Computed values

Task: estimate the GGA-PBEsol result for tetragonal NiAu2In (P4/mmm).
Answer: DOS near E_F (about ±0.2 eV) 0.552 states/eV per atom, Fermi-surface average of v_F 5.347 10⁵ m/s, G_H 34.15 GPa, Young's modulus (Voigt–Reuss–Hill average) 95.44 GPa, stiffness matrix element C11 187.9 GPa and stiffness matrix element C12 135.7 GPa

Task: estimate the GGA-PBEsol result for orthorhombic In3GaSbAs3 (Amm2) (+3.6% biaxial strain parallel to (100)).
Answer: volume per atom 29.7 Å³ per atom